At the r²SCAN+U level, MnVF6 (P-1, no. 2) shows a largest spin moment within a sphere of 4.21 μB.